Simulation summary

With r²SCAN+rVV10+SOC, we obtain for Ca1 Pd1 Zn6 (space group P4/mmm) a density of states within about 0.2 eV of the Fermi energy of 0.429 states/eV per atom.
Calculations on Br6 Ni1 Ra1 (space group R-3m) with SCAN yield a density of states within about 0.2 eV of the Fermi energy of 0.333 states/eV per atom.
With DFT (r2SCAN), we obtain for Ta2V3 (space group Fmmm) a density of states within about 0.2 eV of the Fermi energy of 1.314 states/eV per atom.
Calculations on Nb1 Zr2 (space group I4/mmm) with DFT-PBEsol yield a density of states within about 0.2 eV of the Fermi energy of 1.648 states/eV per atom, an average Fermi velocity of 3.499 10⁵ m/s, a Drude plasma energy ħω_p averaged over directions of 5.938 eV, a Drude plasma frequency for light polarized in the basal plane of 6.433 eV, an unscreened plasma frequency along c of 4.796 eV and a directionally averaged resistivity–mean free path product of 6.125 10⁻¹⁶ Ω m².
With hybrid DFT (HSE06), we obtain for C4 Ca1 Y1 (space group Cmmm) (+1% uniaxial strain along [001]) a density of states within about 0.2 eV of the Fermi energy of 0.130 states/eV per atom, an elastic strain energy of 0.623 meV per atom and a uniaxial normal stress (compression negative) of 1.419 GPa.
With hybrid DFT (HSE06), we obtain for Cu6 Pd1 Rh1 (space group P4/mmm) (remark: doubtful) a density of states within about 0.2 eV of the Fermi energy of 0.358 states/eV per atom.
Calculations on Au1 Cs1 F5 (space group C2/m) with WC yield a density of states within about 0.2 eV of the Fermi energy of 0.059 states/eV per atom.
Calculations on S1 Zr2 (space group P6_3/mmc) (-0.75% uniaxial strain along [0001]) with DFT-PBEsol yield a density of states within about 0.2 eV of the Fermi energy of 0.409 states/eV per atom, an elastic strain energy of 0.695 meV per atom and a uniaxial normal stress (compression negative) of -1.641 GPa.
Calculations on LaNi4Ge (space group Cmmm) with DFT-PBEsol yield a density of states within about 0.2 eV of the Fermi energy of 0.657 states/eV per atom, a Voigt–Reuss–Hill shear modulus of 56.57 GPa, an isotropic Young's modulus in the Voigt–Reuss–Hill (VRH) scheme of 150.6 GPa, a Drude plasma energy ħω_p averaged over directions of 4.067 eV, a directionally averaged resistivity–mean free path product of 10.70 10⁻¹⁶ Ω m² and a ν_H of 0.332.
Calculations on In1 Sn2 Te3 (space group P-3m1) with mBEEF yield a density of states within about 0.2 eV of the Fermi energy of 0.374 states/eV per atom.
With optB88-vdW, we obtain for Ir2 Nb3 Zr3 (space group Pmm2) a density of states within about 0.2 eV of the Fermi energy of 0.866 states/eV per atom.
With DFT (r2SCAN), we obtain for ZrRuAuZn (space group Pmmm) a density of states within about 0.2 eV of the Fermi energy of 0.491 states/eV per atom, an average Fermi velocity of 4.592 10⁵ m/s, a Drude plasma energy ħω_p averaged over directions of 4.405 eV and a directionally averaged resistivity–mean free path product of 13.14 10⁻¹⁶ Ω m².
With DFT-PBEsol, we obtain for Co1 Rh1 Ta1 (space group C2/m) (-0.5% biaxial strain in the (001) plane) a density of states within about 0.2 eV of the Fermi energy of 0.751 states/eV per atom, an elastic strain energy of 0.940 meV per atom and an average in-plane stress (tensile positive) of -2.308 GPa.
Calculations on B1 gallium monoarsenide with PBEsol+SOC yield a density of states within about 0.2 eV of the Fermi energy of 0.508 states/eV per atom and an average Fermi velocity of 9.552 10⁵ m/s.
Calculations on As1 Ge1 Te2 Ti2 (space group P-4m2) with DFT (LDA) yield a density of states within about 0.2 eV of the Fermi energy of 0.395 states/eV per atom.
With optB88-vdW, we obtain for C4 Mo1 Nb1 Si2 (space group P3m1) (at 4 GPa) a density of states within about 0.2 eV of the Fermi energy of 0.487 states/eV per atom.